DFT results

## the reaction Ti(N(CH3)2)Cl2* → Ti(N(CH3)2)Cl* + Cl* on Al-terminated Al3Ti(110)
r²SCAN+rVV10//rev-vdW-DF2 results
remark: this method puts whole depositions too far uphill; may include the slab's own magnetism; the program warned about an electronic state
reaction energy (each species adsorbed separately): 0.26 eV

## gaseous InCl3(thf), name: trichloro(tetrahydrofuran)indium
ωB97M-V//ωB97X-D3(BJ) results
change in the cation's energy on relaxing from the neutral's geometry: -1.07 eV
change in the anion's energy on relaxing from the neutral's geometry (the anion is in loosely held pieces): -1.44 eV

## gas-phase dissociation InMe(CF3)⁻ → InMe⁻ + CF3
ωB97M-V//ωB97X-D3(BJ) results
remark: not checked against measurements
dissociation energy at 0 K: 3.24 eV

## near-interface V_O, monoclinic ZrO$_{2}$(001) on amorphous SiO$_{2}$, distance from interface 1 into m-ZrO$_{2}$: 5.9 Å, site bonded to 3 zirconium atoms
TASK results
remark: one site in one model; the same calculation in HSE06 missed its lab check
effective correlation energy U (charge +1): 0.48 eV
effective correlation energy U (charge 0): 0.95 eV
effective correlation energy U (charge -1): 0.22 eV